First-principles data

| formula | symmetry | case | functional | remark | result |
|---|---|---|---|---|---|
| hexagonal Na$_{2}$AlBC$_{2}$ | P$\bar{6}$m2 | - | LDA | doubtful | lowest zone-center optical phonon frequency (negative if imaginary) 120.1 cm⁻¹ |
| beta-quartz SiO$_{2}$ | - | +1.6% biaxial strain in the (0001) plane, other dimensions held | Vashishta (force field) | - | lowest zone-center optical phonon frequency (negative if imaginary) -86.54 cm⁻¹ |
| tetragonal CuPdSn | I4/mmm | - | GGA-PBE | - | lowest zone-center optical phonon frequency (negative if imaginary) 73.28 cm⁻¹ |
| Ga3AlP4 | Amm2 | +0.75% biaxial strain in the (001) plane | GGA-PBEsol | - | lowest zone-center optical phonon frequency (negative if imaginary) 73.63 cm⁻¹; average high-frequency dielectric constant 10.10; long-wavelength index of refraction (isotropic average) 3.178 |
| 1T-VTe2 | P-3m1 | - | vdW-DF-C09 | - | lowest zone-center optical phonon frequency (negative if imaginary) 106.1 cm⁻¹ |
| MgN2 | I4/mmm | - | PET-OMAD-S (machine-learned potential) | - | lowest zone-center optical phonon frequency (negative if imaginary) 233.3 cm⁻¹ |
| alpha-GeTe | - | -1.6% biaxial strain in the (10-10) plane | GGA-PBE | - | lowest zone-center optical phonon frequency (negative if imaginary) 94.84 cm⁻¹ |
| Ru | - | -0.8% biaxial strain in the (10-10) plane | EAM (force field) | - | lowest zone-center optical phonon frequency (negative if imaginary) 143.3 cm⁻¹ |
| rhombohedral InS | R3m | on the lattice of InSe | MACE-MPA-0+D3(BJ) (machine-learned potential) | - | lowest zone-center optical phonon frequency (negative if imaginary) 48.80 cm⁻¹ |
| hexagonal AgAl$_{3}$ | P$\bar{6}$m2 | - | PET-MAD-S 1.6 (machine-learned potential) | - | lowest zone-center optical phonon frequency (negative if imaginary) 80.40 cm⁻¹ |
| orthorhombic ordered Sn$_{0.5}$Ge$_{0.5}$Se$_{0.5}$Te$_{0.5}$ | Pmm2 | - | r²SCAN | - | lowest zone-center optical phonon frequency (negative if imaginary) 21.61 cm⁻¹ |
| trigonal PbSi$_{3}$C$_{4}$ | P3m1 | -0.75% uniaxial strain along [11-20] | GGA-PBE | - | lowest zone-center optical phonon frequency (negative if imaginary) 90.08 cm⁻¹ |